DFT results

Within PBEsol on rescaled r2SCAN geometries, one nitrogen atom introduced into the amorphous WN structure (mean over cells, most stable site half filled in equilibrium with ideal N2 gas) (remark: not checked against measurements; a cell of the glass isn't fully settled; a learned potential made the glass) is found to have a log10 of the gas pressure in bar at 25 °C of -15.7, a log10 of the gas pressure in bar at 100 °C of -10.6 and a log10 of the gas pressure in bar at 400 °C of -1.8. one fluorine atom introduced into the amorphous Ti35Al15N50 structure (mean over cells, most stable site half filled in equilibrium with ideal F2 gas) was studied in r²SCAN (remark: not checked against measurements; a most stable site has a host atom moved to another place, and a lower one may have been missed; a learned potential made the glass), where its log10 of the gas pressure in bar at 25 °C equals -162.4, its log10 of the gas pressure in bar at 100 °C equals -128.0 and its log10 of the gas pressure in bar at 400 °C equals -67.1. Within r²SCAN, one fluorine atom introduced into the amorphous TaN structure (mean over cells, most stable site half filled in equilibrium with ideal F2 gas) (remark: not checked against measurements; a learned potential made the glass) is found to have a log10 of the gas pressure in bar at 25 °C of -128.4, a log10 of the gas pressure in bar at 100 °C of -100.8 and a log10 of the gas pressure in bar at 400 °C of -52.1. one oxygen atom introduced into the amorphous Ti35Si22N43 structure (mean over cells, most stable site half filled in equilibrium with ideal triplet O2 gas) was studied in PBEsol on rescaled r2SCAN geometries (remark: not checked against measurements; a site's energy may be too low, if the glass itself settled; a most stable site has a host atom moved to another place, and a lower one may have been missed; a learned potential made the glass), where its log10 of the gas pressure in bar at 25 °C equals -126.2, its log10 of the gas pressure in bar at 100 °C equals -98.9 and its log10 of the gas pressure in bar at 400 °C equals -50.6. an extra H atom in amorphous Ta50N32O18 (mean over cells, most stable site half filled in equilibrium with ideal H2 gas) was studied in PBEsol on rescaled r2SCAN geometries (remark: not checked against measurements; a learned potential made the glass), where its log10 of the gas pressure in bar at 25 °C equals -13.9, its log10 of the gas pressure in bar at 100 °C equals -9.7 and its log10 of the gas pressure in bar at 400 °C equals -2.2.